Simulation summary

rhombohedral AlO₃Sc [#155], R3 order with 43% unlike pairs by SevenNet-l3i5+D3(BJ) (machine-learned potential) -> energy relative to the ordered R3c structure 50.47 meV atom⁻¹